Crystal & Space group & Method & Lattice constant a [Å] & Lattice constant c [Å] & Density [g/cm³] & Mean distance to the nearest neighbour [Å] & observed \\
\hline
RbAgF3 & I4/mcm, tetragonal & PBEsol & 6.134 & 8.657 & 5.104 & 2.326 & a = 6.335, c = 8.44 Å (tetragonal distorted perovskite) \\